Computed values

tetragonal Pt₅CoAl₄ in P4/mmm, No. 123 | r²SCAN | density of states within about 0.2 eV of the Fermi level: 0.473 states/eV per atom | spin polarisation near the Fermi level: -18.54 % | largest spin moment on one atom: 2.175 μB